Calculations on Sr2AlO3F (P4/nmm) with HSE06 hybrid DFT yield a calculated least direct gap of 5.92 eV.
With HSE06 hybrid DFT, we obtain for barylite-1O (BaBe2Si2O7) a calculated least direct gap of 8.09 eV.